1. wurtzite GaN with F replacing N at the 180° domain wall on (10-10), IDB* (zigzag) domain wall, total defect charge q = +2, one per 99 Å² of wall area: HSE06 on r²SCAN+rVV10 geometries (remark: not checked against measurements; uncorrected for its images' field, which can attract the wall) E_bind (defect–wall, positive when attractive) 0.357 eV, abs(E_domain 1 − E_domain 2) of the defect 0.001 eV
2. H on the O sublattice at the 180° domain boundary on (010) in polar orthorhombic HfO2 (Pca2_1, No. 29), tetragonal mode preserved across the wall, polar layers in registry, charge state +1, defect at (0.25, 0.25, 0.25) in the nonpolar parent cell, 4-fold coordinated O site, one defect per 53 Å² of wall: HSE06 on r²SCAN+rVV10 geometries (remark: not checked against measurements; uncorrected for its images' field, which can attract the wall) E_bind (defect–wall, positive when attractive) 0.467 eV, abs(E_domain 1 − E_domain 2) of the defect 0.001 eV